DFT results

r²SCAN+rVV10 run on CsNaO (P2_1/c, monoclinic) finished: computed band gap = 2.12 eV